Calculated properties

Formula & Space group & System & Theory & Remark & Result \\
\hline
Ca5YAg3 & Amm2 & - & r²SCAN & - & formation energy -0.17 eV per atom \\
(001) HfZr4C4N surface & I4/mmm & 11.6 Å film & HSE & - & work function φ 3.57 eV \\
Ba2Pt3AuGa4 & P-4m2 & Al_Pt center (4-fold site), 1 in 12 & N12 & - & near-Fermi-level density of states (DOS, window half-width ≈ 0.4 eV) 0.554 states/eV per atom \\
TaNb4TiC3 & Cm & V_Ta (q = 0) center, 36-atom cell, from the pure elements & PET-OMat-S (machine-learned potential) & - & formation energy 4.42 eV \\
ScIrGa2 & - & (110) slab, about 8 Å thick (on the ordered crystal's own axes), with Mg for the outermost Sc & mBEEF & - & work function φ 3.97 eV \\
Ba2LaTaO6 & C2/m & As_O center (4-fold site), 1 in 24 & r2SCAN0 & doubtful & calculated width of the largest electronic gap close to EF 2.862 eV \\
MgNbRuIr & F-43m & V_Ru (q = 0) center, 32-atom cell & r²SCAN & - & calculated energy gap between occupied and unoccupied states 0.000 eV \\
Ca5Ag3 & Fmmm & neutral Ca-on-Ag antisite (9-fold site), 32-atom cell, Ag-rich & MACE-MPA-0 (machine-learned potential) & - & formation energy 2.36 eV \\
Au7In3 & P-3c1 & - & revTPSS & doubtful: it includes the strain energy of another functional's geometry & formation energy -0.14 eV per atom \\
(100) InAlO3 surface & Pnma & 10.5 Å film & HISS+SOC & - & calculated direct gap Eg,dir 4.325 eV \\
BaMgSi & Pnma & (010) surface, 4.8 Å film & LDA & doubtful & work function φ 2.08 eV \\
Ti6AuGa5 & Immm & Ta substituting for Ti (next to 2 Au, 6 Ga and 4 Ti), 1 in 18 & r²SCAN & - & substitutional energy 0.57 eV \\